Simulation summary

With HSE06, we obtain for BSb (#42) (remark: doubtful: the cell's symmetry or starting geometry may have kept it from a lower structure) a theoretical VBM–CBM gap of 0.00 eV.
Calculations on NbTa3N4O4 (#8) with HSE06@PBE yield a theoretical VBM–CBM gap of 3.43 eV.
With HSEsol, we obtain for an atomically thin sheet of Sb2S3 a theoretical VBM–CBM gap of 1.90 eV.
With PBEsol, we obtain for a film, in (10-10) orientation, of RhK2F6 (about 10 Å thick, with rubidium in place of the outermost potassium) a theoretical VBM–CBM gap of 0.00 eV.